Simulation summary

zinc germanium nitride in Pmc2₁, No. 26 by DFT-HSE06 → theoretical energy gap 2.7 eV [measured: ZnGeN2 (orthorhombic, Pna21): band gap 3.3 eV]
cesium tellurite in P3̄, No. 147 by r2SCAN+rVV10 → orientation-averaged dn/dp 23.97 10⁻³ per GPa, highest photoelastic stress coefficient 10.3 per TPa, maximum acousto-optic figure of merit M2 for longitudinal waves 20.48 10⁻¹⁵ s³/kg, max. Brillouin FOM (n⁷p²/ρv) 181.1 10⁻⁹ m² s/kg